Calculated properties

crystal & symmetry & case & functional & remark & result & experimental value \\
\hline
monoclinic Mg$_6$TlIn$_3$Ga$_6$ & No. 5 & - & vdW-DF2 & - & electronic density of states near the Fermi level (within about 0.4 eV) 0.400 states/eV per atom & - \\
orthorhombic K$_8$Au$_2$TeCl$_5$ & No. 42 & dopants close together & r2SCAN meta-GGA & - & pair binding energy (negative = bound) -2.016 eV & - \\
MoReS2Te2 & Imm2 & neutral Mo vacancy, 24-atom cell & r2SCAN meta-GGA & - & electronic density of states near the Fermi level (within about 0.4 eV) 0.403 states/eV per atom & - \\
Pd8AgGa2 & C2/m & - & PET-OMAD-S (machine-learned potential) & without LO-TO splitting & highest optical phonon frequency at Γ 229 1/cm & - \\
triclinic Cs$_2$PbO$_2$ & No. 2 & - & HSE06 hybrid DFT & - & formation energy -1.18 eV atom⁻¹ & - \\
M-YTaO4 & C2/c & H substituting for O (3-fold site), 1 in 16 & HSE06 hybrid DFT & - & lattice parameter a 6.891 Å; length of lattice vector b 10.92 Å; lattice parameter c 5.060 Å; average distance from the dopant site to its nearest neighbor 1.889 Å; change in average atomic volume -0.383 % & - \\
monoclinic titanium trisulfide & No. 11 & Rh on the S site (RhS) (site 2 of 3), 1-in-24 replacement & r2SCAN+D3(BJ)-ATM & - & calculated HOMO-LUMO gap 0.000 eV & - \\
tetragonal Pt$_4$Cu & No. 87 & (110)-oriented surface, 12.9 Å thick film & DFT (PBEsol) & - & surface formation energy 2.50 J/m2 & - \\
tetragonal Nb2WCrC2 & P4mm & - & r2SCAN meta-GGA & - & calculated electronic band gap 0.00 eV & - \\
tetragonal LiBiF$_4$ & No. 88 & (101)-oriented surface, 4.8 Å thick film & HSE06 hybrid DFT & - & electron affinity χ 1.59 eV & - \\
monoclinic YAlNb$_2$O$_8$ & No. 5 & - & r2SCAN meta-GGA & doubtful: the cell and its end members may not have kept one structure & alloy formation enthalpy from the C2/c parent compounds YNbO$_4$ and AlNbO$_4$ 81.78 meV per atom & - \\
rock-salt AgBr & Fm-3m & (110) surface, 14.0 Å film & HSE06@PBE & - & E$_{vac}$ − E$_{VBM}$ 6.47 eV & AgBr (Fm-3m): ionisation energy 6 eV (photoemission threshold) \\
rhombohedral Mg$_2$Hf$_2$Pt$_3$ & No. 160 & neutral Hf-on-Mg antisite defect (HfMg) (13-fold site), 28-atom cell, μ$_i$ = μ$_i$(pure element) & HSE06 hybrid DFT & doubtful: it includes the strain energy of another functional's geometry & formation energy E$_f$ 0.73 eV & - \\
C14 Laves phase ScTc$_2$ & - & Mg on the Sc site (MgSc), 1-in-12 replacement & r2SCAN meta-GGA & - & electronic density of states near the Fermi level (within about 0.4 eV) 0.815 states/eV per atom & - \\
rhombohedral potassium hydrosulfide & No. 160 & (11$\bar{2}$0)-oriented surface, 4.9 Å thick film & DFT (PBEsol) & - & electron affinity χ 1.83 eV & - \\
monoclinic Ti$_3$Nb$_2$C$_4$ & No. 12 & - & DFT (PBEsol) & - & electronic density of states near the Fermi level (within about 0.4 eV) 0.349 states/eV per atom & - \\
BaCuGe3 & I4mm & - & r2SCAN meta-GGA & - & electronic density of states near the Fermi level (within about 0.4 eV) 0.254 states/eV per atom & - \\
monoclinic ZnAl$_4$GeN$_6$ & No. 8 & P on the N site (PN) (site 4 of 4), 1-in-18 replacement & HSE06 hybrid DFT & - & lattice parameter a 5.497 Å; length of lattice vector b 9.516 Å; lattice parameter c 5.115 Å; ⟨d$_{NN}$⟩ (dopant site, 4-fold coordination) 2.212 Å; change in average atomic volume 3.960 % & - \\
monoclinic Pb$_2$CdSeTe$_2$ & No. 12 & (110)-oriented surface, 12.5 Å thick film & WC & - & electron affinity χ 3.74 eV & - \\
monoclinic Ga$_2$Al$_3$AsSb$_4$ & No. 8 & (010)-oriented surface, 8.6 Å thick film & PET-OMat-S (machine-learned potential) & - & surface formation energy 0.51 J/m2 & - \\
tetragonal Ba$_4$Sr$_5$Ir & No. 139 & neutral native Ir interstitial (Ir$_{\mathrm{i}}$), 30-atom cell, μ$_i$ = μ$_i$(pure element) & r2SCAN meta-GGA & - & formation energy E$_f$ -0.39 eV & - \\
monoclinic CaLaCuTe$_3$ & No. 11 & (010)-oriented surface, 6.4 Å thick film & DFT (PBEsol) & - & electron affinity χ 3.62 eV & - \\
tetragonal Sc$_5$Pt$_4$Sn & No. 123 & Hf on the Sc site (HfSc) (site 3 of 3), 1-in-20 replacement & DFT (PBEsol) & - & energy of substitution 0.69 eV & - \\
orthorhombic Fe$_3$Ni$_2$ & No. 53 & (001)-oriented surface, 11.3 Å thick film & r2SCAN+rVV10 & - & magnetic moment per atom 2.00 μB/atom & - \\